Calculated properties

## TiMo2Al2 [#127]
SevenNet-0 (machine-learned potential) results
remark: doubtful: it relaxed to a cell whose proportions differ from the given one's by over 8%
volume: 16.1 Å³ per atom

## NiCu4 [#87]
EAM (force field) results
volume: 11.8 Å³ per atom